* [Pt(C$_{5}$H$_{7}$O$_{2}$)(OH)$_{3}$(H$_{2}$O)$_{2}$]⁰(aq), octahedral, singlet, ligand bound by 1 C; ligand, in any protonation state: acetylacetonate: B3LYP-D4/C-PCM with no outer waters highest harmonic vibrational frequency 3792 cm⁻¹